Sc₅Ga₃ (No. 12) | DFT (r2SCAN) | magnetization M 0.0 Bohr magnetons per atom
K₃VF₆ (No. 166) | r²SCAN+U (remark: the magnetic order is undecided) | magnetization M 0.2 Bohr magnetons per atom
TaXeF₇ (No. 4) | r²SCAN+D4 | magnetization M 0.0 Bohr magnetons per atom
BiFe₃O₃(TeO₃)₃ (No. 161) | r²SCAN+U | magnetization M 0.0 Bohr magnetons per atom
RbNa2Au3Te3 (R-3c) | DFT (r2SCAN) | magnetization M 0.0 Bohr magnetons per atom
CsCoFeO₄ (No. 159) | DFT (r2SCAN) | magnetization M 0.0 Bohr magnetons per atom
Tl4MnBr6 (Im-3m) | r²SCAN+U+rVV10 | magnetization M 0.0 Bohr magnetons per atom
CrBrCl (C2/c) | r²SCAN+U | magnetization M 0.0 Bohr magnetons per atom
SnGeTe2 (R3m) | rev-vdW-DF2 | magnetization M 0.0 Bohr magnetons per atom
Th(BH₄)₄ (No. 121) | r²SCAN+rVV10 | magnetization M 0.0 Bohr magnetons per atom
AsCl₃ (No. 62) | r²SCAN+D4 | magnetization M 0.0 Bohr magnetons per atom
AlPCl₈ (No. 81) | DFT (PBE) | magnetization M 0.0 Bohr magnetons per atom
LuPt₂Si (No. 62) | DFT (r2SCAN) | magnetization M 0.0 Bohr magnetons per atom
ErPt₂Sn (No. 194) | DFT (r2SCAN) (remark: 4f moments left out) | magnetization M 0.0 Bohr magnetons per atom
MgIrGa (I4mm) | DFT (r2SCAN) | magnetization M 0.0 Bohr magnetons per atom
MnSnCl₄ (No. 43) | r²SCAN+U+rVV10 | magnetization M 0.0 Bohr magnetons per atom
NbNi₂Be (No. 166) | DFT (r2SCAN) | magnetization M 0.0 Bohr magnetons per atom
double perovskite Ba₂YBiO₆ | DFT (PBE) | magnetization M 0.0 Bohr magnetons per atom
YCuBi₂ (No. 129) | DFT (r2SCAN) | magnetization M 0.0 Bohr magnetons per atom
Au₄SeS (No. 99) | r²SCAN+D4 | magnetization M 0.0 Bohr magnetons per atom
K₂CrCl₄ (No. 139) | DFT (r2SCAN) | magnetization M 0.6 Bohr magnetons per atom
NaRh2H6 (Fm-3m) | DFT (r2SCAN) | magnetization M 0.0 Bohr magnetons per atom
calcite-type ScBO₃ | DFT (r2SCAN) | magnetization M 0.0 Bohr magnetons per atom
K2NiAs2 (Cmcm) | PBE0 | magnetization M 0.0 Bohr magnetons per atom